With OFR2, we obtain for TaMoS$_{3}$Te (P3m1) (-1% biaxial strain in the (0001) plane) (remark: doubtful: the run may have ended in a false, metastable or unconverged electronic or spin state) a net magnetic moment of 0.00 μB/atom.
Calculations on CoPdNi$_{2}$In (P3m1) with r2SCAN meta-GGA yield a net magnetic moment of 0.59 μB/atom.
With PBEsol+SOC, we obtain for Sc$_{5}$Co$_{4}$Ni (P4/mmm) a net magnetic moment of 0.10 μB/atom.
Calculations on FeCoSn$_{3}$Si (C2) with DFT (PBEsol) yield a net magnetic moment of 0.10 μB/atom.
Calculations on BaVNiAs$_{2}$ (I$\bar{4}$m2) (on the lattice of BaVNiP2) with TM yield a net magnetic moment of 0.21 μB/atom.
Calculations on Ga2FeAsS3 (Cm) (on the lattice of Ga2AlAsS3) with MGGAC yield a net magnetic moment of 0.71 μB/atom.
With r²SCAN+rVV10, we obtain for FeC$_{2}$N$_{2}$SeS (Cm) (remark: not the ground state) a net magnetic moment of 0.57 μB/atom.
Calculations on the sodium rhodium fluoride NaRhF6 (R-3) with r²SCAN+rVV10 yield a net magnetic moment of 0.25 μB/atom.
Calculations on ZrVI$_{6}$ (P$\bar{3}$1m) (at 8 GPa) with HSE06+D3(BJ) (remark: not the ground state) yield a net magnetic moment of 0.38 μB/atom.
With HSE06 hybrid DFT, we obtain for CaNi4S2O6 (P-3m1) a net magnetic moment of 0.15 μB/atom.
Calculations on NiIr$_{2}$ (P$\bar{3}$m1) with optB88-vdW yield a net magnetic moment of 0.04 μB/atom.
With r²SCAN+SOC, we obtain for VSnO$_{4}$ (I4$_{1}$md) a net magnetic moment of 0.17 μB/atom.
Calculations on Fe$_{2}$CuAl$_{3}$ (P4/mmm) with DFT (PBEsol) yield a net magnetic moment of 0.06 μB/atom.
Calculations on Ti2CoAl (F-43m) with DFT-LDA yield a net magnetic moment of 0.50 μB/atom.
Calculations on TiAs (P-6m2) (-1% biaxial strain in the (0001) plane) with TPSS yield a net magnetic moment of 0.40 μB/atom.
Calculations on SrMnCoAs$_{2}$ (F222) with DFT (PBEsol) yield a net magnetic moment of 0.00 μB/atom.
Calculations on NiV (Pm$\bar{3}$m) with r²SCAN+rVV10 yield a net magnetic moment of 1.19 μB/atom.
With DFT (PBEsol), we obtain for half-Heusler VNiSb (at 2.5 GPa) a net magnetic moment of 0.65 μB/atom.
Calculations on Ba$_{2}$RuInO$_{6}$ (Fm$\bar{3}$m) (+0.5% biaxial strain in the (111) plane) with DFT-LDA (remark: not the ground state) yield a net magnetic moment of 0.30 μB/atom.
With vdW-DF2, we obtain for CaCrMnP$_{2}$ (I$\bar{4}$m2) a net magnetic moment of 0.61 μB/atom.
Calculations on TiMn$_{7}$Ge$_{4}$ (C2/m) with DFT (PBEsol) yield a net magnetic moment of 0.62 μB/atom.
Calculations on Ca2NiN2 (I4/mmm) with PBEsol+SOC yield a net magnetic moment of 0.00 μB/atom.
With DFT-LDA, we obtain for CoPt$_{2}$Pd$_{2}$ (I4mm) a net magnetic moment of 0.56 μB/atom.
Calculations on Ti2V3S4Se6 (P3m1) with HSE06 hybrid DFT yield a net magnetic moment of 0.21 μB/atom.